Q: What does r2SCAN ΔSCF on r2SCAN+rVV10 geometries give for a surface Al atom (bonded to F and 3 O, and to Cl of the adsorbate; 3.5 Å below the adsorbate-free surface's top heavy atom) beside intact adsorbed TaCl5 on amorphous Al2O3 with 7.2 F per nm² (coverage 0.90 per nm²) (remark: its lab check passed, but had no case like this; one small patch, and a learned potential made the glass; the surface is metastable, as it has a lower form; a bond of the surface opens)?
A: The Al 2p3/2 binding energy shift relative to the substrate peak is 0.27 eV, the Al 2p3/2 CLS in the initial-state approximation, relative to the substrate peak is 0.42 eV and the final-state contribution to the Al 2p3/2 core-level shift relative to the substrate peak is -0.15 eV.

Task: estimate the RPBE ΔSCF on r2SCAN+rVV10 geometries result for a surface Al atom (bonded to 6 Ru and 4 Al, and to Br of the adsorbate; 0.1 Å below the adsorbate-free surface's top heavy atom) beside reacted HBr (split into Br (on Al and Ru) and H (on Ru)) on bare RuAl(110) (coverage 1.00 per nm²) (remark: its lab check passed, but had no case like this; other products may be lower).
Answer: Al 2p3/2 binding energy shift relative to the substrate peak 0.84 eV

Q: What does PBEsol ΔSCF on r2SCAN+rVV10 geometries give for a surface Al atom (bonded to 6 Ni and 4 Al, and to O of the adsorbate; 0.1 Å above the adsorbate-free surface's top heavy atom; one of 2 alike) beside intact adsorbed W(CO)6 on clean NiAl(110) (areal coverage of 1.08 per square nanometer) (remark: its lab check passed, but had no case like this; at best metastable, as a reacted form is lower)?
A: The Al 2p3/2 binding energy shift relative to the substrate peak is 0.53 eV.